Simulation summary

With r²SCAN ΔSCF on r²SCAN+rVV10 geometries, we obtain for a surface Ru atom (bonded to H and 9 Ru, and to Al of the adsorbate; level with the adsorbate-free surface's top heavy atom; one of 3 alike) beside intact adsorbed AlH3(NMe3) on uncovered (0001) face of ruthenium (surface coverage 0.99 nm⁻²) (remark: its lab check passed, but had no case like this) a Ru 3d5/2 binding energy (referenced to the Fermi level, calibrated to one measured line) of 279.75 eV, a XPS chemical shift of Ru 3d5/2 from the substrate component of -0.24 eV, a Ru 3d5/2 CLS in the initial-state approximation, relative to the substrate peak of -0.32 eV and a Ru 3d5/2 final-state shift vs. the substrate line of 0.08 eV.